Computed values

[LDA] tetragonal YC2 (I4/mmm), Ge substituting for C, 1 in 16: density of states within about 0.4 eV of the Fermi level = 0.270 states/eV per atom
[GGA-PBEsol] neodymium cobalt silicide (NdCoSi₃) (I4mm, No. 107): density of states within about 0.4 eV of the Fermi level = 1.347 states/eV per atom, spin polarisation near the Fermi level = 75.38 %, largest spin moment on one atom = 3.093 μB
[r²SCAN] VIn15 (C2), far pair: shortest distance between the two V atoms = 5.604 Å
[HISS+SOC] CuBiSF2 (Cmcm), (110) surface, 7.3 Å film: electron affinity = 3.35 eV
[r2SCAN+rVV10] barium nickel germanide (BaNi₂Ge) (R3̄m, No. 166), substitutional cobalt on the nickel site, substituted fraction x = 1/16: density of states within about 0.4 eV of the Fermi level = 0.668 states/eV per atom
[TM] Y-Ru-Au compound Y₃RuAu₂ (P4/mmm, No. 123), neutral ruthenium-on-gold antisite defect, 24-atom host supercell, chemical potentials taken from the elemental phases (remark: doubtful: it includes the strain energy of another functional's geometry): formation energy = 1.06 eV
[LDA] Mg-Fe-Ir compound MgFeIr₂ (P4/mmm, No. 123), neutral missing iridium atom, 32-atom host supercell, chemical potentials taken from the elemental phases (remark: doubtful: it includes the strain energy of another functional's geometry): formation energy = 2.50 eV
[rVV10] Ru-Al compound Ru₂Al₃ (I4/mmm, No. 139), substitutional indium on the ruthenium site, substituted fraction x = 1/10: density of states within about 0.4 eV of the Fermi level = 0.300 states/eV per atom